monoclinic HfGaInZnN₄ (Pm) was studied in DFT-PBEsol, where its bulk modulus equals 151 GPa. rhombohedral B₆P (R3̄m) (at 15 GPa) was studied in DFT-PBEsol (remark: doubtful), where its hole mass (harmonic mean over directions) equals 0.742 m_e. PdCu2 (C2/m) (at 2 GPa) was studied in PET-OMat-S (machine-learned potential), where its volume equals 12.9 Å³ per atom. Within DFT-PBEsol, monoclinic GaB₄As₅ (Cm) is found to have a computed band gap of 0.43 eV. Within DFT-PBEsol, monoclinic Al₂SrO₄ (C2) (biaxially strained by -0.75% in the (010) plane) is found to have a static dielectric constant of 12.4. tetragonal Mg₃GeSe₄ (I4̄2m) was studied in DFT (LDA), where its electron effective mass equals 0.53 electron masses. Within DFT (r2SCAN), trigonal ScRbS₂O₈ (P3̄m1) is found to have a computed band gap of 4.75 eV. trigonal TaSi₃C₄ (P3m1) was studied in r2SCAN+SOC (remark: doubtful: it includes the strain energy of another functional's geometry), where its formation energy equals -0.16 eV per atom.